Computed values

With r2SCAN meta-GGA, we obtain for orthorhombic Sm4O4Se3 in No. 38 a ratio of bulk to shear moduli (K/G) of 2.60, a longitudinal speed of sound of 4.44 km/s, a sound velocity vT (shear mode) of 2.24 km/s, an average acoustic velocity of 2.51 km/s, a Debye temperature of 279 K and a minimal lattice thermal conductivity (k_min) of 0.69 W/(m K).